1. cubic ordered Ta0.25Nb0.75C (space group Pm-3m, #221): HSE06 hybrid DFT density of states within about 0.2 eV of the Fermi energy 0.275 states/eV per atom
2. tetragonal Au2CaScTa (space group I-4m2, #119): rSCAN mean atomic volume 23.0 A^3/atom
3. In3IrAu2 (space group P4/mmm), on the lattice of Mg3IrAu2: r2SCAN meta-GGA density of states within about 0.2 eV of the Fermi energy 0.378 states/eV per atom
4. CsCuC2 (space group P42/mmc): RS-DDH calculated VBM–CBM gap 3.92 eV
5. tetragonal Al2Nb3 (space group P4/mbm, #127): HSE06 hybrid DFT density of states within about 0.2 eV of the Fermi energy 0.293 states/eV per atom
6. TaNS (space group C2/m): HSE06 hybrid DFT formation energy -0.88 eV atom⁻¹
7. tetragonal Nb7V (space group I4/mmm, #139): GFN1-xTB (tight binding) (remark: without LO-TO splitting) highest-frequency Γ mode without LO–TO splitting 209 cm-1
8. orthorhombic Co2Si4VWZr2 (space group C222, #21): AM05 density of states within about 0.4 eV of the Fermi energy 0.923 states/eV per atom, spin polarization around the Fermi energy -6.58 %, highest spin magnetic moment among all atomic sites 0.865 μ_B
9. monoclinic S2SbScTe (space group Cm, #8): AK13 harmonic mean of the directional hole effective masses 0.511 m_e
10. trigonal CrNTi2 (space group P-3m1, #164), keeping the Hf2CrN lattice: DFT (PBEsol) density of states within about 0.4 eV of the Fermi energy 0.940 states/eV per atom, highest Γ-point phonon frequency of the simulation cell 479.3 cm-1, highest spin magnetic moment among all atomic sites 2.994 μ_B
11. tetragonal BaInSr2 (space group I4/mmm, #139): r2SCAN meta-GGA (remark: without LO-TO splitting) highest-frequency Γ mode without LO–TO splitting 105 cm-1
12. W2VMo (space group Fm-3m), on the lattice of Nb2VMo: TPSS density of states within about 0.2 eV of the Fermi energy 0.476 states/eV per atom, average Fermi velocity 6.524 10⁵ m/s